DFT results

crystal, space group, system, theory, remark, result
perovskite cell of 8 SrHfO₃ units with co-substitution of 1 Sr by Na and 1 O by F, -, "cell relaxed to zero stress, most favorable configuration found, in space group Pm", DD-PBE0 on r2SCAN+rVV10 geometries, not checked against measurements, computed bandgap 6.5 eV
amorphous indium-gallium oxide (3:1 In:Ga), -, "O atom (bonded to 3 In and 1 Ga; 2.61 Å from the defect) at an O vacancy with one H 3.6 Å away (charge -1; as H on metal; the missing O was bonded to 3 In and 1 Ga; the metals nearest to the vacant site are Ga at 1.3 Å, In at 1.7 Å, In at 2.6 Å, In at 2.6 Å and In at 3.7 Å)", LAK on r2SCAN geometries, "such values missed their lab check; a learned potential made the glass; metals trap two of the electrons, and in HSE06 such forms are almost never as stable as charge +1", ¹⁷O C_Q 2.53 MHz
reaction in which aqueous H₂O₂ retains its O–O bond while splitting the Ge–N bond of a GeF₃-NH₂ cluster mimicking an oxidized germanium nitride surface, -, "3 extra explicit H2O, [etchant] = 1 M, associative pathway", B3LYP-D4/C-PCM, this method missed its lab check, free-energy increase ΔG at 25 °C between the two states identified by ωB97M-V as setting the barrier 83.5 kJ mol⁻¹
VN, P-6m2, Fe migration by the interstitial mechanism, DFT-r2SCAN, not checked against measurements, "migration energy for three-dimensional diffusion 2.14 eV; solution energy at the highest saddle point, relative to bulk Fe 10.17 eV"
InGaZnO₄ in the amorphous state, -, "reaction Zn-O + HBr → Zn-Br + H-O of one molecule with one Zn-O bond, minimum over the sampled bonds of this type", r2SCAN+rVV10, this method missed its lab check on reaction energies; a learned potential made the glass; the search is unsure in glasses with a metal; the attacked bond doesn't fully break, product-state energy with the free molecule plus empty glass as the zero of energy (negative = more stable) -0.96 eV
reaction of SnCl₃F with HF to form SnCl₂F₂ and HCl in the gas phase, -, -, PBE0-D3(BJ)//ωB97X-D3(BJ), -, enthalpy of reaction at 298 K 36.8 kJ mol⁻¹
hafnon (hafnium silicate), -, "Cu atom occupying a Hf lattice site, charge +1, spin 2, about C1 symmetry, nucleus: O with 1 Si at 1.63 Å, 1 Cu at 1.97 Å and 1 Hf at 2.28 Å, 1.97 Å from the atom with the most spin", PBEsol on HSE06 geometries, "a lower, rearranged state exists; the sign means little, as η is near 1", C_Q(¹⁷O) 4.55 MHz
hydrogen-terminated silicon (110) with one hydrogen atom on each outermost silicon atom, -, "F atom (bonded to Si of the surface; one of 3 alike) of reacted ClF3 (split into Cl (on Si) and 3 × F (on Si)), areal coverage of 0.80 per square nanometer", HSE06 ΔSCF on r2SCAN+rVV10 geometries, other products may be lower, "F 1s core-level binding energy (CLBE, from the surface's pre-adsorption vacuum level, aligned to one measured peak) 691.15 eV"
Si₀.₅Ge₀.₅(100)-(2×1):Cl (one Cl per dimer atom), -, "etch step (*Si)2SiCl2 + HCl(g) → (*Si)SiCl3 + *SiH (HCl breaking the Si-Si back bond; once the site has reacted with 1 HCl), initial d(Si–Cl) = 2.06 and 2.07 Å, d(Si–Si) = 2.36 and 2.38 Å at the reacting Si, 2.38 Å bond cleaved, 1.22 nm² supercell", r2SCAN+rVV10, includes the strain of a crowded layer; one random arrangement of the alloy; other bonds change too, Si-Cl distance at the transition state (a bond that the reaction forms) 2.46 Å; Si-H distance at the transition state (a bond that the reaction forms) 1.74 Å; chlorine–hydrogen separation in the transition state for the bond that breaks 1.79 Å; scissile Si–Si bond length in the transition-state geometry 2.46 Å; lower limit on the imaginary-mode frequency ν_i at the saddle point 749 cm⁻¹
bulk diffusion of N in Cu, -, -, RPBE, the same calculation in r2SCAN missed its lab check, E_m of interstitial N 0.86 eV
"loss of one Cl atom from adsorbed Al(CH₃)Cl to the Rh(100) surface, leaving Al(CH₃)* and Cl*", -, -, r2SCAN+rVV10//rev-vdW-DF2, this method puts whole depositions too far uphill, reaction energy with each species adsorbed separately -0.68 eV
alpha-tellurium dioxide, "P4₁2₁2, #92", Pd in an interstitial position, DFT-r2SCAN, -, Bader charge of the Pd atom in charge state +4 1.26 e; Bader charge of the Pd atom in charge state +3 1.13 e; Bader charge of the Pd atom in charge state +2 0.77 e; Bader charge of the Pd atom in charge state +1 0.54 e; Bader charge of the Pd atom in charge state 0 0.24 e
aluminum nitride (AlN), -, "Sc atom occupying an Al lattice site next to a Li atom occupying an Al lattice site, charge +1, spin 3/2, about Cs symmetry, nucleus: N with 3 Al at 1.91 to 1.94 Å and 1 Li at 2.11 Å, with the most spin", DFT-HSE06, -, isotropic hyperfine parameter A_iso of ¹⁴N 6.49 MHz; axial part b of the ¹⁴N hyperfine interaction (A∥ = a_iso + 2b) 11.2 MHz; ¹⁴N nuclear quadrupole coupling constant 5.32 MHz; nuclear quadrupole coupling asymmetry η 0.04; N↑ − N↓ in the atom's Voronoi cell 0.723 electrons; s-orbital spin population in the atom's PAW sphere 0.016 electrons
V_O + 2F defect close to the a-Al₂O₃/1L-MoS₂ interface, -, "depth in a-Al₂O₃ = 1.5 Å, relative to interface 1", HISS, one site in one model; shallow levels aren't counted, stable charge state q for all Fermi levels in the gap of the MoS₂ monolayer 0.00 e
a single Nb adatom on Mo(211), -, -, RPBE, the same calculation in r2SCAN+rVV10 missed its lab check on barriers, lowest hopping diffusion barrier 0.493 eV; adatom migration barrier for hopping in the second most favorable direction 2.286 eV; exchange-mechanism migration barrier of the adatom at the surface 1.153 eV
MgZnSe₂ (magnesium zinc selenide), "P4̄m2, #115", "As atom occupying a Mg lattice site, chemically ordered alloy", r2SCAN+rVV10 with HSE06 band edges, the host's gap may be too narrow, E(2+/1+) - E_VBM 0.36 eV; E_CBM - E(2+/1+) 2.58 eV; E(1+/0) - E_VBM 1.95 eV; E_CBM - E(1+/0) 0.99 eV; E(0/1-) - E_VBM 2.48 eV; E_CBM - E(0/1-) 0.46 eV